Crystal & Symmetry & Method & Fractional contribution of intermode tunnelling to κ$_{ph}$ at T = 300 K from the phonon Boltzmann equation in r2SCAN [%] & κ$_L$,max/κ$_L$,min at 300 K (r2SCAN, BTE) & Minimum over directions of the lattice thermal conductivity (LTC) at 300 K using r²SCAN with a dispersion correction [W m⁻¹ K⁻¹] & Mean phonon Γ/ω at 300 K (r2SCAN BTE) [%] & Average lattice thermal conductivity at 300 K from the Boltzmann transport equation with r2SCAN [W m⁻¹ K⁻¹] \\
\hline
Pb$_3$CaSe$_4$ & Cmmm & Boltzmann equation in r2SCAN+rVV10 & 14.26 & 1.12 & 1.46 & 5.41 & 1.56 \\